| compound | symmetry | system | theory | remark | result |
|---|---|---|---|---|---|
| tetragonal CeTl<sub>2</sub>Sn | P4/mmm, tetragonal | - | r2SCAN | - | ω<sub>p</sub> 4.85 eV; rms Fermi velocity ⟨v_F²⟩^(1/2) 6.02 ×10⁵ m/s; figure of merit ρ<sub>0λ</sub> 14.1 ×10⁻¹⁶ Ω m²; minimum plasma frequency 4.78 eV; ω<sub>p</sub>,max 4.99 eV; resistivity–mean free path product along the best axis 13.1 ×10⁻¹⁶ Ω m² |
| monoclinic Pd<sub>4</sub>AuSn | C2/m, monoclinic | - | r2SCAN | metallic, and in good metals electrons carry most of the heat | K/G 3.99; longitudinal wave velocity 4.16 km/s; S-wave velocity V<sub>S</sub> 1.80 km/s; Debye sound velocity v<sub>D</sub> 2.04 km/s; Debye temperature 240 K; amorphous limit of the lattice thermal conductivity 0.68 W/mK |
| tetragonal Ru<sub>2</sub>NbIn | P4/mmm, tetragonal | 99Ru nuclear gamma resonance (NGR) spectrum | r2SCAN | - | Ru Mössbauer shift δ (w.r.t. Ru metal) -0.33 mm/s; Ru quadrupole coupling constant -0.34 mm/s; electric field gradient V<sub>zz</sub> at Ru -4.43 ×10²¹ V/m²; η<sub>Q</sub>(Ru) 0.00 |
| cubic ScRuIrSi | F-43m, cubic | - | r2SCAN | - | average Bader volume of Sc 8.6 Å^3; average Bader volume of Ru 16.5 Å^3; average Bader volume of Ir 19.7 Å^3; average Bader volume of Si 11.8 Å^3 |
| La4RhO7 | C2/m | - | r2SCAN | - | K/G 2.39; longitudinal wave velocity 5.35 km/s; S-wave velocity V<sub>S</sub> 2.77 km/s; Debye sound velocity v<sub>D</sub> 3.11 km/s; Debye temperature 371 K; amorphous limit of the lattice thermal conductivity 0.98 W/mK |
| Rb2Pu2Br7 | Cmmm | - | r²SCAN+U | - | electric field gradient V<sub>zz</sub> at Rb 4.20 ×10²¹ V/m²; η<sub>Q</sub>(Rb) 0.08; absolute value of the nuclear quadrupole coupling constant of rubidium 13.6 MHz; highest-frequency Rb NQR line 6.79 MHz |
| GaSI | Pca21 | - | r²SCAN+rVV10 | - | atomic volume 30.3 Å3/atom |
| NiCoP2O7 | C2 | - | r²SCAN+U shifted to the HSE06 gap | - | refractive index at 10° from [001] at a wavelength of 589 nm 1.73; n(589 nm) nearly ⊥ bc 1.76; index of refraction along b at a wavelength of 589 nm 1.76 |
| cubic TlBa<sub>2</sub>SbO<sub>6</sub> | Fm-3m, cubic | - | r²SCAN + spin-orbit coupling | - | valence-band spin splitting 0.00 meV; α (VB spin splitting) 0.00 eV Å; CB spin splitting 0.00 meV; linear spin-splitting coefficient of the conduction band 0.00 eV Å |
| cubic PrTl | Pm-3m, cubic | - | r2SCAN | - | unscreened free-electron (Drude) plasma energy 3.51 eV; lowest plasmon frequency 4.15 eV; width of the transparent window on the high-energy side of the plasmon 0.00 eV; negative of the ratio of the real to the imaginary part of the permittivity at 633 nm 0.20; absorptance averaged over the solar spectrum in the opaque limit 38 %; daylight transmittance of a 10 nm film 20 % |
| triclinic C<sub>24</sub>H<sub>27</sub>N<sub>3</sub>O<sub>8</sub>SZn | P1, triclinic | - | r²SCAN+rVV10 | - | electric field gradient V<sub>zz</sub> at Zn -3.15 ×10²¹ V/m²; η<sub>Q</sub>(Zn) 0.52; absolute value of the nuclear quadrupole coupling constant of zinc 9.29 MHz; highest-frequency Zn NQR line 2.66 MHz; electric field gradient V<sub>zz</sub> at S 3.68 ×10²¹ V/m²; η<sub>Q</sub>(S) 0.12 |
| orthorhombic CaSn<sub>2</sub>Te<sub>4</sub> | Cmcm, orthorhombic | - | r²SCAN+rVV10 | - | interband imaginary permittivity ε″ at 3 eV 19; interband imaginary permittivity ε″ at 5 eV 6.0 |
| cubic CeMgNi<sub>4</sub> | F-43m, cubic | - | r2SCAN | - | minimum Ni–Ni interatomic distance 2.43 angstrom; nearest-neighbour Mg–Ni distance 2.88 angstrom; nearest-neighbour Ce–Ni distance 2.89 angstrom |
| zirconium silver nitride Zr2AgN | Cmcm | - | r2SCAN | - | mean net atomic charge of Zr from Bader analysis 1.52 e; mean net atomic charge of Ag from Bader analysis -1.05 e; mean net atomic charge of N from Bader analysis -1.99 e |
| tetragonal SrCuGaSi<sub>2</sub> | I-4m2, tetragonal | - | r2SCAN | - | minimum Si–Si interatomic distance 2.39 angstrom; nearest-neighbour Cu–Si distance 2.51 angstrom; nearest-neighbour Ga–Si distance 2.51 angstrom; nearest-neighbour Sr–Si distance 3.26 angstrom |
| monoclinic Co<sub>4</sub>RhPt<sub>3</sub> | C2/m, monoclinic | - | r2SCAN | - | atomic volume 13.2 Å3/atom |